{"compound": "Al3PAsSb(010) slab", "space_group": "Cm, no. 8", "system": "6.1 Å film", "method": "r²SCAN", "remark": "doubtful: it includes the strain energy of another functional's geometry", "specific surface energy [J/m^2]": 0.84}
{"compound": "theta-Al2O3", "space_group": "C2/m", "system": "(100) surface, 17.4 Å film", "method": "PBE", "specific surface energy [J/m^2]": 0.61, "experimental value": "Al2O3 (phase not stated): mean surface energy = 0.905 J/m² (polycrystal)"}
{"compound": "WGe2", "space_group": "I4/mmm", "system": "(001) surface, 8.2 Å film", "method": "SevenNet-0 (machine-learned potential)", "specific surface energy [J/m^2]": 0.24}
{"compound": "milotaite (PdSbSe)", "system": "(001) facet, 12.6 Å film", "method": "PBEsol", "specific surface energy [J/m^2]": 0.57}